Calculated properties

formula	symmetry	functional	density of electronic states at εF [per eV per atom]
Ca2YSe3	P-3m1	r2SCAN+rVV10	0.23